Computed values

At the r²SCAN level, HfTiSi2O8 (space group I-4m2) shows an atomic volume of 10 Å^3/atom.
According to TM, Zr3TiPd2 (space group Amm2) has an E_f of -0.4 eV per atom.
According to evGW0@r2SCAN, cubic cadmium selenide (space group F-43m) has a calculated band gap of 1.4 eV. As measured, it has a band gap of 1.67 eV (zincblende).
At the HSE06 level, bismuth tantalate (space group I4_1/a) shows a lowest zone-center optical phonon frequency (negative if imaginary) of 51.49 1/cm.
According to MACE-MPA-0 (machine-learned potential), MgAg2ZrSe4 (space group I-42m) has a VRH shear modulus G of 8.14 GPa, a Hill Young's modulus E_H of 22.77 GPa, a c11 of 44.90 GPa, a c12 of 35.17 GPa, a c13 of 32.55 GPa and a c33 of 45.47 GPa.
According to PBEsol, Ba2ZrPtO6 (space group Fm-3m) has a bulk elastic modulus of 176 GPa.
At the GW (G0W0@HSE06) level, CsZnBiF6 (space group P312) (-0.5% biaxial strain in the (10-10) plane) shows a calculated band gap of 7.9 eV.
According to r2SCANh, PbCd3S4 (space group Cm) (+1% biaxial strain in the (100) plane) has a calculated band gap of 2.0 eV.
According to r²SCAN, BeLiVO4 (space group I-4) has an E_f of -2.6 eV per atom.
At the HSE06 level, Sr2SiN2F2 (space group P-3m1) shows a calculated band gap of 2.6 eV.
According to WC, InAl2P3 (space group P3m1) (at 1 GPa) has an atomic volume of 22 Å^3/atom.
At the PET-OMat-S (machine-learned potential) level, Er3Sb2Te (space group P-3m1) shows a c44 of 49.54 GPa, an isotropic Poisson ratio (VRH) of 0.268, a longitudinal sound velocity v_l (polycrystalline) of 3.519 km s⁻¹, an isotropic aggregate V_S of 1.983 km s⁻¹ and an elastic-constant Debye temperature T_D of 213.7 K.